Computed values

Task: estimate the r²SCAN on HSE06 geometries result for Al-site Ta (TaAl) in wurtzite aluminum nitride (charge +1, spin 1/2, about Cs symmetry, nucleus: Al with 4 N at 1.87 to 1.89 Å, 3.22 Å from the atom with the most spin, mean of 2 alike) (remark: the isotropic part lacks core polarization).
Answer: ²⁷Al isotropic hyperfine coupling constant 9.14 MHz and ²⁷Al anisotropic hyperfine constant b (A∥ = a + 2b) 0.97 MHz

Task: estimate the HSE06 hybrid DFT result for the Mg–Ga complex (MgAl–GaAl) in theta-alumina (charge 0, spin 1/2, on the Al site with 4 O at a mean 1.77 Å and the Al site with 6 O at a mean 1.93 Å, about C1 symmetry, nucleus: Al with 4 O at 1.73 to 1.82 Å, 1.82 Å from the atom with the most spin) (remark: HSE06, which gave the structure, may spread the hole too far; the isotropic part lacks core polarization).
Answer: ²⁷Al isotropic hyperfine coupling constant -22.3 MHz and ²⁷Al anisotropic hyperfine constant b (A∥ = a + 2b) 1.25 MHz